DFT results

GGA-PBEsol predicts that Ga2AlPAs2 (Imm2) has a directionally averaged hole effective mass (harmonic mean) of 0.186 m₀, a Voigt–Reuss–Hill shear modulus of 44.47 GPa, an isotropic Young's modulus in the Voigt–Reuss–Hill (VRH) scheme of 111.5 GPa, a ν_H of 0.254 and a Vickers hardness predicted by an empirical model of 6.715 GPa. sX-LDA gives ZnCdSn2Sb4 (I-4) (remark: doubtful: the gap is so narrow that the bands may be inverted) a directionally averaged hole effective mass (harmonic mean) of 0.042 m₀. GGA-PBEsol predicts that Al5Sb3Se3 (Pmm2) has a directionally averaged hole effective mass (harmonic mean) of 0.261 m₀. HSE gives Li2CdSiS4 (I-4) (remark: doubtful) a directionally averaged hole effective mass (harmonic mean) of 1.446 m₀.